Q: What does transition-state theory on rev-vdW-DF2//r2SCAN+rVV10 give for the reaction N-H* + AlHMe2 → N-AlMe2* + H2 (first ligand exchange) on NH2/NH-terminated β-Si3N4(0001) (6.0 and 6.0 nm⁻², respectively) (simulation cell of area 1.50 nm²) (remark: r2SCAN+rVV10 missed its lab check on barriers)?
A: The log10 of the reaction rate per free site (s⁻¹) from the gas phase at 1 Torr and 300 °C is 2.8, the log10 of the reaction rate per free site (s⁻¹) from the gas phase at 1 Torr and 400 °C is 2.3, the log_10 k(100 °C) for barrier crossing by the adsorbed reactant (k in s⁻¹) is -0.8, the log_10 k(200 °C) for barrier crossing by the adsorbed reactant (k in s⁻¹) is 2.1, the log_10 k(300 °C) for barrier crossing by the adsorbed reactant (k in s⁻¹) is 4.0 and the log_10 k(400 °C) for barrier crossing by the adsorbed reactant (k in s⁻¹) is 5.3.